{"formula": "Nb4C2N", "sg": "I4/mmm", "xc": "r²SCAN", "compression modulus [GPa]": 274}
{"formula": "orthorhombic Mn9Pt2B8", "sg": "Pbam, no. 55", "xc": "r²SCAN", "compression modulus [GPa]": 185}